DFT results

r²SCAN run on m-hafnium oxide, v_{Hf}-W_{Hf} pair, net spin 1 μB at charge +1 and 0 μB at charge 0, in a metastable form at charge 0 (remark: one charge is never the lowest (negative U); the host also self-traps holes; from an extrapolated curve; such barriers missed their lab check, and real ones can be far lower) finished: classical barrier to hole trapping by the defect in charge state 0, from configuration-coordinate curves = 0.01 eV, hole capture barrier from Marcus theory (initial charge state 0) = 0.02 eV